hexagonal La2O3 [P-3m1], (0001) surface, 18.6 Å film by vdW-DF2 => surface formation energy 0.83 J/m^2
(11-20)-oriented CuPt-ordered Ga0.5Al0.5As surface [#160], film thickness 4.0 Å by DFT (PBEsol) => surface formation energy 0.62 J/m^2